crystal	system	theory	effective CN of N	d_mean(N), bond length [Å]
Al0.75Sc0.25N:Hf with compensating cation vacancies, layered hexagonal with the layers fixed flat, cation-site fractions 6.25% Hf and 2.08% vacant	0% biaxial strain relative to the wurtzite phase's (0001) plane, one Al32Sc12Hf3N48 SQS cell	r2SCAN+rVV10	3.6	1.912
AlN:Mg,Zr (8.33 and 8.33 cat%, respectively), layered hexagonal structure with the layers fixed flat	+2% biaxial strain relative to the wurtzite phase's (0001) plane, one Al40Mg4Zr4N48 SQS cell	r2SCAN+rVV10	3.9	1.904